Q: What does PET-OMat-S (machine-learned potential) give for CuGaAl (F-43m)?
A: The bulk modulus is 85 GPa.

Q: What does PBE+D3(BJ) give for V substituting for Ta in TaWS2Se2 (P3m1) (1 in 4)?
A: The density of states within about 0.4 eV of the Fermi level is 0.327 states/eV per atom, the spin polarisation near the Fermi level is -5.05 %, the net spin moment of the cell is 1.664 μB and the largest spin moment on one atom is 0.955 μB.

Task: estimate the PW91 result for a (0001) slab of A7 antimony (18.4 Å thick).
Answer: density of states within about 0.2 eV of the Fermi level 0.104 states/eV per atom

Task: estimate the DFT-PBE result for a (0001) slab of CrSi2-type tantalum digermanide (11.2 Å thick).
Answer: work function 4.30 eV